Calculated properties

AM05 predicts that Y2NO (C2/m) has a density of states N(E) averaged over approximately E_F ± 0.4 eV of 0.255 states/eV per atom.
r2SCAN meta-GGA gives Ta3V3Se4 (Amm2) a density of states N(E) averaged over approximately E_F ± 0.4 eV of 0.774 states/eV per atom.
optB88-vdW gives NiSe2 (P-3m1) a density of states N(E) averaged over approximately E_F ± 0.4 eV of 0.526 states/eV per atom.
vdW-DF3-opt1 predicts that VRh (P2/m) has a density of states N(E) averaged over approximately E_F ± 0.4 eV of 0.820 states/eV per atom.